Calculated properties

Q: What does r²SCAN+rVV10 give for AlBr3 (aluminium bromide) (space group C2/m)?
A: The conduction-band effective mass at 15° from [101] is 0.78 m_e, the conduction-band effective mass at 13° from [10−1] is 0.89 m_e and the electron effective mass along the b axis is 1.2 m_e.

Q: What does r²SCAN+U give for CoSbAsO6 (space group P-31c)?
A: The effective mass of electrons in the (001) plane is 0.30 m_e and the electron mass parallel to the c-axis is 0.39 m_e.

Task: estimate the r²SCAN+U result for Hf2CrNaF11 (space group P-1).
Answer: effective mass mn* for electrons 4° away from the a axis 21 m_e

Task: estimate the r²SCAN+rVV10 result for Re6Cs4Se13 (space group C2/c).
Answer: me* at 2° from the ab-plane normal 1.3 m_e, electron effective mass along the b axis 1.9 m_e and effective mass mn* for electrons 2° away from the a axis 6.8 m_e

Q: What does r2SCAN give for RhBa2O5 (space group Pnma)?
A: The electron effective mass along a is 5.1 m_e, the electron mass parallel to the c-axis is 28 m_e and the electron effective mass along the b axis is 36 m_e.

Q: What does r2SCAN give for CaCuGeO4·H2O (space group P21/c)?
A: The conduction-band effective mass at 13° from [101] is 8.2 m_e and the conduction-band effective mass at 17° from [10−1] is 43 m_e.

Q: What does r²SCAN+U+rVV10 give for GaFe2Cl8 (space group Cm)?
A: The electron mass parallel to the c-axis is 4.7 m_e and the electron effective mass along the b axis is 19 m_e.

Task: estimate the r²SCAN+U result for WCrMg2O6 (space group P2_1/c).
Answer: electron effective mass at 11° from the c axis 0.77 m_e, electron effective mass along the b axis 1.1 m_e and effective electron mass at 11° to the a* axis 2.1 m_e

Task: estimate the r2SCAN result for Mg4N2S (space group Cmcm).
Answer: electron effective mass along the b axis 0.23 m_e, electron mass parallel to the c-axis 0.23 m_e and electron effective mass along a 0.24 m_e

Task: estimate the r²SCAN+U result for Ba2MgMo4O22Se4 (space group P1).
Answer: electron effective mass me* (7° off the b-axis) 22 m_e and conduction-band effective mass at 15° from [10−1] 50 m_e

Task: estimate the r²SCAN+rVV10 result for Na2MgI2Br2 (space group Cmmm).
Answer: electron effective mass along a 0.49 m_e, electron mass parallel to the c-axis 0.50 m_e and electron effective mass along the b axis 0.56 m_e

Q: What does r²SCAN+rVV10 give for As2Te2Se (space group R-3m)?
A: The effective mass of electrons in the (001) plane is 0.098 m_e and the electron mass parallel to the c-axis is 0.34 m_e.